crystal; space group; system; method; remark; result
ordered Ga₀.₅Al₀.₅P; No. 25; -; DFT-PBEsol; -; mean atomic volume 20 Å³ per atom
PtNiTe₂; No. 160; -; r2SCAN+rVV10; -; "density of states N(E) averaged over approximately E_F ± 0.2 eV 0.488 states/eV per atom; average band velocity magnitude at E_F 7.402 10⁵ m/s"
Ge3Si5; Pmm2; +3% biaxial strain in the (001) plane; AM05; without LO-TO splitting; highest phonon wavenumber at q = 0 (without LO–TO splitting) 458 cm^-1
NbSi₆C₇; No. 160; -; DFT-PBEsol; -; density of states N(E) averaged over approximately E_F ± 0.4 eV 0.149 states/eV per atom